DFT results

## Rb$_{6}$LuS$_{4}$ in P6$_{3}$mc
r2SCAN+rVV10 results
formation energy: -1.43 eV atom⁻¹

## BiInSe2 in R-3m
r2SCAN+rVV10 results
nearest-neighbour Bi–Se distance: 2.98 angstrom
nearest-neighbour In–Se distance: 3.10 angstrom

## La$_{2}$Ga$_{3}$Ge in Pmm2
r2SCAN meta-GGA results
occupation n_4p per Ga atom: 2.2
E$_{F}$-referenced center of mass of the occupied Ga 4p partial DOS: -2.73 eV
occupation n_4s per Ge atom: 1.2
E$_{F}$-referenced center of mass of the occupied Ge 4s partial DOS: -9.12 eV
occupation n_4p per Ge atom: 2.8
E$_{F}$-referenced center of mass of the occupied Ge 4p partial DOS: -3.00 eV

## hexagonal Fe$_{3}$Sn
r2SCAN meta-GGA results
450 nm reflectance: 53 %
550 nm reflectance: 52 %
633 nm reflectance: 51 %
650 nm reflectance: 51 %

## elpasolite Rb$_{2}$KScF$_{6}$ in Fm$\bar{3}$m
r2SCAN meta-GGA results
main component V$_{zz}$ of the EFG tensor at Rb: 0.00 ×10²¹ V/m²
main component V$_{zz}$ of the EFG tensor at K: 0.00 ×10²¹ V/m²
main component V$_{zz}$ of the EFG tensor at Sc: 0.00 ×10²¹ V/m²
main component V$_{zz}$ of the EFG tensor at F: 0.97 ×10²¹ V/m²
asymmetry parameter of the electric field gradient at F: 0.00

## PaHICl in R3m
r2SCAN+rVV10 results
density of states at the Fermi energy including spin-orbit interaction: 0.05 per eV per atom

## Ir$_{2}$HfAl in P4/mmm
r2SCAN meta-GGA results
ρλ figure of merit along the worst transport axis: 86.7 ×10⁻¹⁶ Ω m²

## TaPd$_{5}$As in P4/mmm
r2SCAN meta-GGA results
formation energy: -0.39 eV atom⁻¹

## Sr3NiZn3 in C2/m
r2SCAN meta-GGA results
mean Bader effective charge Q$_{B}$ of Sr: 1.24 e
mean Bader effective charge Q$_{B}$ of Ni: -0.94 e
mean Bader effective charge Q$_{B}$ of Zn: -0.93 e

## FeSn$_{2}$(CN)$_{6}$ in P$\bar{3}$
r2SCAN+rVV10 results
bulk modulus B: 23 GPa

## KLaPuCl6 in P-31c
r2SCAN+U results
magnetic polarization J: 0.23 T

## Ti5TaCo6 in Cmmm
r2SCAN meta-GGA results
net magnetic moment μ: 0.53 μ_B/atom